[r²SCAN molecular dynamics] α-cristobalite SiO2(101) with 4.9 single silanols per nm², then modified (added HCl: 3.7 per nm²), recoil ejection of HCl from the surface, kick along the outward normal to the group HCl as a whole, which has no covalent bonds to the surface and whose Cl is outermost, 1.63 nm² cell at 0 K (remark: not checked against measurements): outward E_kin of HCl after escape (estimate for 0.7592 eV recoil) = 0.04 eV, outward E_kin of HCl after escape (estimate for 0.8262 eV recoil) = 0.13 eV, outward E_kin of HCl after escape (estimate for 1.377 eV recoil) = 0.72 eV